DFT results

* C8H12Se4 (P-1, triclinic): PET-OMAD-S+D3(BJ) (machine-learned potential) volume 10.5 Å3/atom
* CuInSi2O6 (R3), +0.5% biaxial strain in the (0001) plane: r2SCAN meta-GGA volume 9.8 Å3/atom
* Ga4Al3InAs6Bi2 (Cm, monoclinic): DFT (PBEsol) volume 25.5 Å3/atom
* Ti3TaAl2N2 (P3m1): PET-OMat-S (machine-learned potential) volume 13.5 Å3/atom